Calculated properties

Crystal & Space group & System & Functional & Remark & Substitution energy E$_{sub}$ [eV] \\
\hline
Nb3S4 & P63/m & Br substituting for S (6-fold site), 1 in 16 & HSE06 & doubtful: it includes the strain energy of another functional's geometry & 1.84 \\
Pb2 S1 Te1 & Pmc2$_{1}$ & $\mathrm{In_{Pb}}$ center (6-fold site), 1 out of 16 & r2SCAN & - & 0.56 \\
6R-TaSe$_{2}$ & - & $\mathrm{Mg_{Ta}}$ center (site 1 of 2), 1 out of 8 & rVV10 & - & 0.09 \\
Ge1 La2 Mg1 O6 & R$\bar{3}$ & $\mathrm{Ta_{Mg}}$ center, 1 out of 4 & SOGGA & - & 4.65 \\